Computed values

Task: estimate the r2SCAN+D4 result for orthorhombic GeSe (germanium selenide) (Cmc21, #36).
Answer: area-normalized exfoliation energy 25.2 meV/Å^2

Q: What does r2SCAN+rVV10 give for orthorhombic AlInS3 (010) (Cmc21, #36)?
A: The valence band maximum below the vacuum level is 7.2 eV.

Q: What does HSE06 hybrid DFT give for monoclinic LiP (lithium monophosphide) (P21/c, #14)?
A: The calculated lowest direct bandgap is 1.80 eV.

Task: estimate the r2SCAN+rVV10 result for tetragonal OsLiP (P4/nmm, #129).
Answer: formation energy per atom -0.5 eV atom⁻¹

Task: estimate the r2SCAN meta-GGA result for monoclinic AlBe4LiN4 (P2/m, #10).
Answer: magnetization M 0.0 Bohr magnetons per atom

Q: What does VASP (LAK) give for a layer of SiGe grown on Si2Ge5Sn that is strained by −1.6% (remark: positive if it keeps its carrier in the second material)?
A: The VBM offset is 0.300 eV and the CB offset is 0.0171 eV.

Q: What does r2SCAN meta-GGA give for Mg2CuIn (P4/mmm)?
A: The volume is 19 Å³ per atom.

Q: What does our DFT code (r2SCAN) give for CdTe with a CdSe content of 20% and arsenic doping of 10^17.3 cm⁻³, for a growth temperature of 600 °C and an anion share of 0.5?
A: The common logarithm of the number of holes per cubic centimeter is 17.06, the acceptor transition level relative to the VBM is 0.103 eV, the log₁₀(solubility/cm⁻³) is 18.36 and the supersaturation in energy terms is -0.338 eV.